First-principles data

ScSbO4 (space group Cmmm), -2% biaxial strain parallel to (010) / r2SCAN0 / computed smallest direct gap: 4.995 eV
Ta2W2Cu (space group I4/mmm) / GGA-PBEsol / density of states within about 0.2 eV of the Fermi level: 0.619 states/eV per atom / shear modulus (Hill average): 86.65 GPa / Young's modulus (Hill average): 232.6 GPa / elastic constant C11: 350.1 GPa / elastic constant C12: 218.9 GPa / elastic constant C13: 194.6 GPa
Sr3CaO4 (space group Pm-3m), +1% strain applied along the [001] axis / PET-OMat-S (machine-learned potential) / energy relative to the unstrained cell: 0.696 meV/atom / uniaxial stress, positive in tension: 1.342 GPa
Pb2SnS3 (space group Pmmn) / GGA-PBEsol / volume: 25.1 Å³ per atom
Cu2CoCrO4 (space group C2/m), -2.4% biaxial strain parallel to (001) / PBEsol+DMFT / largest lasting moment of a d shell in the paramagnet: 2.828 μB / largest instantaneous moment of a d shell: 2.995 μB
Ba2AuIn3 (space group Cm) / PET-OMat-S (machine-learned potential) / volume: 32.0 Å³ per atom
chalcopyrite ZnSiP2, +1.6% [100] uniaxial strain, lateral dimensions fixed / HSE / computed smallest direct gap: 2.010 eV / energy relative to the unstrained cell: 2.072 meV/atom / uniaxial stress, positive in tension: 2.277 GPa [observed: unstrained ZnSiP2 (I-42d): smallest direct gap = 3.03 eV (80 K, thermoreflection)]
MnNiCu2 (space group I-4m2) / HSE / volume: 12.4 Å³ per atom
ZrHfS3Te (space group P3m1), (0001) in-plane biaxial strain of +1%, no out-of-plane cell relaxation / rVV10 / lowest optical phonon at the zone centre (negative if imaginary): 17.28 cm⁻¹
corundum-type V2O3 (space group R-3c), +2.4% strain applied along the [0001] axis / PBEsol+DMFT / largest lasting moment of a d shell in the paramagnet: 1.555 μB / largest instantaneous moment of a d shell: 2.042 μB / mass enhancement of the quasiparticles: 4.557
GaAlAsSb (space group Pmc21) / GGA-PBEsol / lowest optical phonon at the zone centre (negative if imaginary): 45.58 cm⁻¹
In3AlN3As (space group Cm) / MACE-MPA-0 (machine-learned potential) / formation energy: -0.15 eV per atom